Calculated properties

Within HSE, CoCuK<sub>2</sub>Cl<sub>6</sub> (P-1, No. 2) is found to have a size of the largest magnetic moment inside any cobalt atomic sphere of 2.64 Bohr magnetons and a size of the largest magnetic moment inside any copper atomic sphere of 0.63 Bohr magnetons. FePdSbO6 (P-31c) was studied in HSE, where its size of the largest magnetic moment inside any iron atomic sphere equals 4.11 Bohr magnetons. Within HSE, Mo<sub>5</sub>Fe<sub>4</sub>NaO<sub>20</sub> (P-1, No. 2) is found to have a size of the largest magnetic moment inside any iron atomic sphere of 4.03 Bohr magnetons. VTiCsBr<sub>6</sub> (C2, No. 5) was studied in HSE, where its size of the largest magnetic moment inside any vanadium atomic sphere equals 2.58 Bohr magnetons and its size of the largest magnetic moment inside any titanium atomic sphere equals 0.88 Bohr magnetons. Cs3P2 (C2/c) was studied in HSE, where its size of the largest magnetic moment inside any phosphorus atomic sphere equals 0.14 Bohr magnetons. Within HSE, Ni<sub>2</sub>VO<sub>7</sub>P (Cm, No. 8) is found to have a size of the largest magnetic moment inside any nickel atomic sphere of 1.72 Bohr magnetons. IrCuSr<sub>3</sub>O<sub>6</sub> (C2/c, No. 15) was studied in HSE, where its size of the largest magnetic moment inside any copper atomic sphere equals 0.70 Bohr magnetons, its size of the largest magnetic moment inside any iridium atomic sphere equals 0.51 Bohr magnetons and its size of the largest magnetic moment inside any oxygen atomic sphere equals 0.10 Bohr magnetons. PuMnKCl<sub>6</sub> (P-31c, No. 163) was studied in HSE, where its size of the largest magnetic moment inside any plutonium atomic sphere equals 4.71 Bohr magnetons and its size of the largest magnetic moment inside any manganese atomic sphere equals 4.50 Bohr magnetons. La2NiRhO6 (P21/c) was studied in HSE, where its size of the largest magnetic moment inside any nickel atomic sphere equals 1.68 Bohr magnetons and its size of the largest magnetic moment inside any rhodium atomic sphere equals 0.56 Bohr magnetons. Within HSE, AuFeBr<sub>3</sub>Cl (P1, No. 1) is found to have a size of the largest magnetic moment inside any iron atomic sphere of 3.85 Bohr magnetons, a size of the largest magnetic moment inside any chlorine atomic sphere of 0.17 Bohr magnetons and a size of the largest magnetic moment inside any bromine atomic sphere of 0.16 Bohr magnetons. Within HSE, Cs2U(PO4)2 (P-3m1, no. 164) is found to have a size of the largest magnetic moment inside any uranium atomic sphere of 1.69 Bohr magnetons. NaCeMgCl6 (P-31c) was studied in HSE, where its size of the largest magnetic moment inside any cerium atomic sphere equals 0.98 Bohr magnetons. Within HSE, C<sub>8</sub>H<sub>18</sub>N<sub>2</sub>O<sub>12</sub>Se<sub>2</sub>V<sub>2</sub> (P-1, No. 2) is found to have a size of the largest magnetic moment inside any vanadium atomic sphere of 0.71 Bohr magnetons and a size of the largest magnetic moment inside any oxygen atomic sphere of 0.10 Bohr magnetons. In the lab, CsCrCl3 (phase not stated) shows an ordered moment of 3.2 μB (for Cr, neutron diffraction). Within HSE, CsCrCl3 (C2/c) is found to have a size of the largest magnetic moment inside any chromium atomic sphere of 3.43 Bohr magnetons. Within HSE, C<sub>36</sub>H<sub>28</sub>CuN<sub>2</sub>O<sub>2</sub> (P-1, No. 2) is found to have a size of the largest magnetic moment inside any copper atomic sphere of 0.69 Bohr magnetons. CoOHCl (P6<sub>3</sub>mc, No. 186) was studied in HSE, where its size of the largest magnetic moment inside any cobalt atomic sphere equals 2.62 Bohr magnetons.